At the PET-OMat-S (machine-learned potential) level, Nb2Ni (I4/mcm) shows a shear modulus (Hill average) of 58.35 GPa, a Young's modulus (Hill average) of 158.5 GPa, an elastic constant C11 of 261.2 GPa, an elastic constant C12 of 152.5 GPa, an elastic constant C13 of 139.6 GPa and an elastic constant C33 of 289.2 GPa.